First-principles data

At the HSEsol level, rhombohedral LiDy$_2$NbO$_6$ in R3 (remark: 4f moments left out) shows a total magnetic moment per atom of 0.00 μB per atom. At the r²SCAN level, La2Ni2I in P-6m2 shows a total magnetic moment per atom of 0.00 μB per atom. At the LDA level, hexagonal TlBi in P6$_3$/mmc shows a total magnetic moment per atom of 0.00 μB per atom. According to r²SCAN, CaLa3Al6Th4Si6O10 in R3m has a total magnetic moment per atom of 0.00 μB per atom.